Calculated properties

Formula	Symmetry	Method	Remark	Result
Ca2Zn3O5	R3m	OFR2	-	hole mass (harmonic mean over directions) 1.001 m_e
KMg₄Bi₃	P4/mmm	MGGAC	-	hole mass (harmonic mean over directions) 0.394 m_e
La₂TaNbS₈	C2	DFT (PBEsol)	doubtful	hole mass (harmonic mean over directions) 0.410 m_e
La2YScO8	Cm	DFT-LDA	-	hole mass (harmonic mean over directions) 1.883 m_e
LuTaO₄	Cmc2₁	DFT (PBEsol)	-	hole mass (harmonic mean over directions) 1.846 m_e; shear modulus (Hill average) 66.12 GPa; Young's modulus (Hill average) 164.5 GPa; Poisson's ratio (Hill average) 0.244; longitudinal speed of sound in a polycrystal 4.673 km/s
ZrSi₅C₆	R3	LAK	-	hole mass (harmonic mean over directions) 1.028 m_e
CaRuCdH₆	Cm	rev-vdW-DF2	doubtful	hole mass (harmonic mean over directions) 8.493 m_e
P₂S	P2₁/m	r²SCAN+D3(BJ)	-	hole mass (harmonic mean over directions) 0.241 m_e
CsRb2InBrCl3	Pm	DFT-LDA	doubtful	hole mass (harmonic mean over directions) 1.566 m_e
HfSiC₂	P6₃mc	DFT (PBEsol)	-	hole mass (harmonic mean over directions) 0.381 m_e; shear modulus (Hill average) 56.60 GPa; Young's modulus (Hill average) 153.2 GPa; elastic constant C11 291.5 GPa; elastic constant C12 101.0 GPa
KB₂BiO₆	R3̄	r2SCAN meta-GGA	doubtful	hole mass (harmonic mean over directions) 4.038 m_e
La₂YCuO₆	P2/m	AM05	-	hole mass (harmonic mean over directions) 2.391 m_e